Calculated properties

Task: estimate the HSE06 result for SrCa2(PO4)2 (space group R-3m).
Answer: ΔEf -2.98 eV/atom